Simulation summary

| crystal | space group | functional | result |
|---|---|---|---|
| La2Pt3InSi4 | P-4m2 | r²SCAN | mean La Bader volume 20.7 Å3; mean Pt Bader volume 24.3 Å3; mean In Bader volume 18.4 Å3; mean Si Bader volume 14.5 Å3 |
| Cs2B12Br12 | R-3 | r2SCAN+rVV10 | mean Cs Bader volume 39.0 Å3; mean B Bader volume 6.1 Å3; mean Br Bader volume 37.9 Å3 |
| Nd3Au3Sb4 | I-43d | r2SCAN+rVV10 | mean Nd Bader volume 20.1 Å3; mean Au Bader volume 24.6 Å3; mean Sb Bader volume 29.5 Å3 |
| Zn4P6ON12 | I-43m | r²SCAN | mean Zn Bader volume 11.7 Å3; mean P Bader volume 3.3 Å3; mean O Bader volume 16.7 Å3; mean N Bader volume 14.6 Å3 |
| Sc4Ir2ZnGa | R-3m | r²SCAN | mean Sc Bader volume 10.5 Å3; mean Ir Bader volume 29.2 Å3; mean Zn Bader volume 18.4 Å3; mean Ga Bader volume 20.5 Å3 |
| CsN2H5S2O6 | P212121 | r2SCAN+rVV10 | mean Cs Bader volume 36.1 Å3; mean N Bader volume 14.6 Å3; mean H Bader volume 2.4 Å3; mean S Bader volume 4.0 Å3; mean O Bader volume 17.9 Å3 |
| Y3HfCo8 | R3m | r²SCAN | mean Y Bader volume 14.2 Å3; mean Hf Bader volume 14.8 Å3; mean Co Bader volume 15.3 Å3 |
| AcInO3 | Pnma | r²SCAN | mean In Bader volume 11.3 Å3; mean Ac Bader volume 21.1 Å3; mean O Bader volume 13.8 Å3 |
| Pb2YUS6 | R3 | r2SCAN+rVV10 | mean Pb Bader volume 25.8 Å3; mean Y Bader volume 14.6 Å3; mean U Bader volume 18.4 Å3; mean S Bader volume 30.2 Å3 |
| Cs2ThO3 | C2/m | r²SCAN | mean Cs Bader volume 32.4 Å3; mean Th Bader volume 19.1 Å3; mean O Bader volume 16.8 Å3 |
| Zr3Ru4P4 | Immm | r²SCAN | mean Zr Bader volume 13.1 Å3; mean Ru Bader volume 15.6 Å3; mean P Bader volume 16.0 Å3 |
| Ti2NbMn | P4/mmm | r²SCAN | mean Ti Bader volume 11.0 Å3; mean Nb Bader volume 22.0 Å3; mean Mn Bader volume 17.4 Å3 |